Calculated properties

| Crystal | Case | Functional | Internuclear distance of the scissile Ga–N bond to the leaving group [angstrom] | Imaginary frequency magnitude [cm⁻¹] |
|---|---|---|---|---|
| the second transition state in the aqueous cleavage of the Ga-N bond of GaCl2(H2O)-NHGa(OH)2(H2O) (a cluster model of GaN) by HF | 3 further explicit waters, etchant at 1 mol/L, a path on which the metal first binds the new group; at this point: Ga-N breaks | B3LYP-D4/C-PCM | 3.152 | 68 |